According to rev-vdW-DF2, atomic H adsorbed on Rh(111) precovered with 9.9 F per nm² (1.01 nm² cell) (remark: this method missed its lab check on clean surfaces) has a ΔE_form, H₂(g) reference of -0.33 eV and a change in adsorbate binding energy from the clean surface (positive = weakened, negative = strengthened) of 0.19 eV.
According to DD-PBE0 on HSE06 geometries, Ga on Al's site next to a vacancy of Al in wurtzite AlN (P63mc) (charge 0, spin 3/2, about Cs symmetry, nucleus: Al with 4 N at 1.86 to 1.89 Å, 1.86 Å from the atom with the most spin, mean of 2 alike, the lower in isotropic coupling's size of 2 such) (remark: the isotropic part lacks core polarization) has an isotropic ²⁷Al HFCC of -7.94 MHz and a ²⁷Al anisotropic hyperfine constant b (A∥ = a + 2b) of 0.39 MHz.
At the HSE06 ΔSCF on r2SCAN+rVV10 geometries level, a surface Al atom (bonded to 4 O, and to N of the adsorbate; 1.7 Å below the adsorbate-free surface's top heavy atom) beside intact adsorbed Zr(NEtMe)4 on amorphous Al₂O₃ with 7.2 OH groups/nm² (at a coverage of 0.45/nm²) (remark: its lab check passed, but had no case like this; one small patch, and a learned potential made the glass; the surface is metastable, as it has a lower form; at best metastable, as a reacted form is lower; a bond of the surface opens) shows an Al 2p3/2 relative binding energy (substrate line set to zero) of 0.37 eV.
At the ωB97X-D3(BJ) level, the gas-phase oxidative addition Pt(PF3)3 + CH4 → PtH(CH3)(PF3)3 shows an activation entropy at 298 K and 1 bar relative to the separated reactants on the singlet surface of -134.5 J/(mol K) and a ΔZPVE from the separated reactants to the singlet TS of -2.5 kJ mol⁻¹.
At the DD-PBE0 on HSE06 geometries level, the tin–tungsten complex (Sn_Hf–W_Hf) in monoclinic HfO₂ (P2₁/c) (charge +1, spin 1/2, about C1 symmetry, nucleus: O with 1 W at 2.01 Å and 2 Hf at 2.17 to 2.24 Å, 2.01 Å from the atom with the most spin) shows an isotropic ¹⁷O HFCC of 0.46 MHz, an axial component of the ¹⁷O hyperfine tensor, (A∥ − A_iso)/2 of -6.45 MHz, an oxygen-17 quadrupole coupling constant (QCC) of -3.08 MHz and a Voronoi spin population of the atom of 0.043 electrons.
At the DD-PBE0 on HSE06 geometries level, the gallium–selenium complex (Ga_Si–Se_Si) in diamond cubic Si (Fd3̄m) (charge 0, spin 1/2, about C3v symmetry, nucleus: Si with 4 Si at 2.36 Å, 5.83 Å from the atom with the most spin, mean of 6 alike) (remark: probably depends on the cell's size; the isotropic part lacks core polarization) shows a ²⁹Si isotropic hf coupling (Axx + Ayy + Azz)/3 of -18.9 MHz and an anisotropic ²⁹Si hyperfine constant b (A∥ = a + 2b) of -0.48 MHz.
According to optB88-vdW//rev-vdW-DF2, the reaction CoCp(CO)2* → CoCp(CO)* + CO* on Si-terminated CoSi2(111) precovered with 8.1 H per nm² (1.49 nm² cell) (remark: the same calculation in rev-vdW-DF2 missed its lab check on clean surfaces' barriers; the layer has a lower arrangement that the search missed; it binds differently on the clean surface) has an ETS(covered) − ETS(clean), both relative to the gas phase of -0.47 eV.
At the DFT (r2SCAN) level, V_Si at the C core of the 90° Lomer dislocation in SiC (F4̄3m) (Burgers vector 1/2⟨110⟩, line along ⟨110⟩, glide plane (001), core structure: 5/7 ring, one defect per 12.3 Å of line) (remark: not checked against measurements; the crystal between the cell's cores is strongly sheared; a neighbour fills the vacancy at the core or in the bulk) shows a Fermi level above the bulk VBM at which the defect at the core changes between charge states +1 and 0 of 1.00 eV, a bulk defect level (+2/+1) above Ev of 1.03 eV and a bulk defect level (+1/-1) above Ev of 1.50 eV.
According to TASK, a Si vacancy near the interface of SiO2 on relaxed Si0.75Ge0.25(001) (1.2 Å into the Si0.75Ge0.25 from interface 1, at a site bonded to 1 Ge + 1 O + 2 Si) (remark: one site in one model; one charge is only metastable; includes a wider rearrangement of the stack; the carrier is trapped on other atoms nearby; its rebonding leaves an atom further out short of a bond; the same calculation in HSE06 missed its lab check) has a (+2/+1) charge transition level above the VBM of Si₀.₇₅Ge₀.₂₅ of -2.01 eV and a (+1/0) charge transition level above the VBM of Si₀.₇₅Ge₀.₂₅ of -0.28 eV.
At the DFT (r2SCAN) level, an In atom (bonded to 5 O at 2.06 to 2.65 Å) in amorphous In-Ga-Zn oxide (In:Ga:Zn = 5:1:6) (defect-free, quenched sample 5) (remark: such values missed their lab check, which had only other elements; a learned potential made the glass) shows an indium-115 quadrupolar coupling C_Q of 292 MHz and an asymmetry parameter of the nuclear quadrupole interaction of 0.46.
According to RPBE ΔSCF on r2SCAN+rVV10 geometries, an N atom (bonded to 2 C and Ta; N-C 1.43 to 1.45 Å, N-Ta 2.04 Å; one of 4 alike) of intact adsorbed Ta(NMe2)5 on bare C54-TiSi2(001) (coverage 0.64 per nm²) (remark: its lab check passed, but had no case like this; the thin slab distorts; the surface is metastable, as it has a lower form; at best metastable, as a reacted form is lower; the hole is probably overscreened in this small cell) has a N 1s BE (vs. EF, one-point calibration to experiment) of 398.52 eV.
According to r2SCAN with a full core hole, an O atom (of a hydroxyl; neighbours Ga at 1.86 Å (which has 4 O), Ga at 1.95 Å (5 O); H at 1.009 Å; 1.01 Å from the defect) at interstitial H (charge +1; as a hydroxyl; nearest metals Ga at 2.4 Å, Ga at 2.4 Å, Ga at 2.6 Å, Ga at 2.7 Å and Ga at 3.4 Å) in amorphous Ga₂O₃ (a-Ga₂O₃) (convolved with a 1 eV broadening function, energies calibrated on the observed peak of ZnO) (remark: such values missed their lab check; a learned potential made the glass) has an O K-edge onset energy (σ = 0.25 Mb) of 533.75 eV, a spectral centroid Ec of the oxygen K-edge absorption in the range 528 to 548 eV of 539.58 eV, an energy of the 1st of 2 peaks in the oxygen K-edge X-ray absorption spectrum of 539.1 eV and an energy of the 2nd of 2 peaks in the O K-edge XANES of 542.1 eV.
At the LAK on r2SCAN geometries level, 4H-SiC:V (P63mc, 1.56% of Si sites, [V] = 7.6×10²⁰ cm⁻³) (ordered array of neutral impurities on quasi-cubic (k) sites, 4 nearest-neighbor C, pure host's r2SCAN lattice, local symmetry C1h, spin-orbit coupling neglected) (remark: not checked against measurements; another form is close in energy, and other methods may prefer it) shows a mag. moment/dopant of 1 μB, a V local moment of 0.99 μB and a mag. moment on the atoms bonded to V of -0.09 μB.
According to rev-vdW-DF2, the band of the Si-O stretch of OH bonded to Hf and Si (one mode per cell) at the reacting site before the step O-HfI3* + NH3 → O-HfI2(NH2)* + HI (earlier: HfI4 binds at O-H and loses I as HI) on α-cristobalite SiO₂(101) slab bearing 4.9 single silanols (≡Si-OH) per square nanometer of surface (slab model with a cell area of 1.6 nm²) (remark: such values missed their lab check in r2SCAN+rVV10; less sure, as it couples to atoms that were held) has a band position (harmonic approximation) of 789 cm⁻¹.
According to B3LYP-D4/C-PCM, the first transition state in the aqueous cleavage of the Sn-N bond of Sn(OH)₃-NHSn(OH)₃ (a cluster model of the oxidised surface of a nitride of Sn) by H₃PO₄ (3 further explicit waters, etchant at 1 mol/L, a path on which the metal first binds the new group; at this point: Sn-O forms and H transfer) has a Sn–N distance to the leaving group of 2.125 angstrom, an imag. freq. (abs. value) of 54 cm⁻¹, a Sn-O distance (forming bond) of 2.870 angstrom and an angle between the forming bond and the leaving-group bond of 76 deg.
According to DFT (r2SCAN), Hf on Ta's site in amorphous TaC (mean over sites) (remark: a learned potential made the glass) has a QTAIM charge of Hf of 1.75 e, a Bader volume of Hf of 12.8 Å³, an atomic magnetic moment of Hf of 0 μB and a d_min(Hf–X), X = any neighbouring atom of 2.24 angstrom.